Simulation summary

According to r2SCAN meta-GGA, interstitial hydrogen in an amorphous HfO₂ stack between TiN(001) electrodes, enriched by 5.2 O per nm² (3.2 Å into the electrode, measured from interface 1, 8.6×10¹³/cm²) (remark: one site in one model) has a shortest bond length of the H atom, to Ti of 1.78 angstrom and an atoms-in-molecules (AIM) net charge on the hydrogen atom of -0.39 e.